With r2SCAN+D3(BJ), we obtain for Ba4SbI2Cl3 (space group Cm) a mean electron effective mass of 0.49 electron masses.
Calculations on TiWCu (space group P4/nmm) (+3.6% equibiaxial strain in (110)) with BEEF-vdW yield a density of states within about 0.2 eV of the Fermi level of 0.575 states/eV per atom, an energy relative to the unstrained cell of 33.06 meV/atom and a mean in-plane stress, positive in tension of 9.199 GPa.
Calculations on CoMnO3 (space group R3) with GGA-PBEsol (remark: without LO-TO splitting) yield a highest zone-center phonon frequency of 630 cm⁻¹.
With PBEsol+D3(BJ), we obtain for MgAlGaSnAs4 (space group I-4) (under an applied pressure of 3 GPa) a theoretical smallest direct gap of 1.104 eV.
With r2SCAN+D3(BJ)-ATM, we obtain for CuAl3P2Se2 (space group P-4m2) (+2% biaxial strain in the (001) plane) (remark: doubtful) a static dielectric constant of 9.3.
With PET-OMat-S (machine-learned potential), we obtain for cubic perovskite BaMoO3 (space group Pm-3m) (-0.5% uniaxial deformation along [001]) a lowest optical phonon at the zone centre (negative if imaginary) of 126.4 cm⁻¹.
Calculations on BaInGa3 (space group I-4m2) with GGA-PBEsol yield a bulk modulus of 51 GPa.
Calculations on LuCu2O4 (space group I41/a) with HISS yield a density of states within about 0.4 eV of the Fermi level of 0.121 states/eV per atom, a spin polarisation near the Fermi level of 100 % and a largest spin moment on one atom of 0.525 μB.
With LDA, we obtain for GaTaO4 (space group Cmmm) a bulk modulus of 223 GPa.
With MACE-MPA-0 (machine-learned potential), we obtain for NiCu3In2 (space group P-3m1) (remark: without LO-TO splitting) a highest zone-center phonon frequency of 184 cm⁻¹.
With GGA-PBEsol, we obtain for SrCaNH (space group R3m) a static dielectric constant of 18.6.
Calculations on InGaSSe (space group R3m) with rev-vdW-DF2 yield a hole mass (harmonic mean over directions) of 0.278 m_e, a shear modulus (Hill average) of 17.28 GPa, a Young's modulus (Hill average) of 43.08 GPa, an elastic constant C11 of 77.09 GPa and an elastic constant C12 of 21.96 GPa.
Calculations on HfIrGa (space group F-43m) with r²SCAN yield a volume of 19.2 Å³ per atom.
Calculations on ZrNb3C3 (space group R3m) with PET-OMat-S (machine-learned potential) (remark: doubtful: the cell is unstable against strain in DFT) yield a shear modulus (Hill average) of 81.15 GPa, a Young's modulus (Hill average) of 215.5 GPa, an elastic constant C11 of 373.9 GPa, an elastic constant C12 of 120.7 GPa, an elastic constant C13 of 134.2 GPa and an elastic constant C33 of 352.2 GPa.
Calculations on H5NI2 (space group Imm2) with rVV10 yield a lowest optical phonon at the zone centre (negative if imaginary) of 54.11 cm⁻¹.
Calculations on IrSnTe4 (space group C2/m) with LDA yield a volume of 26.8 Å³ per atom.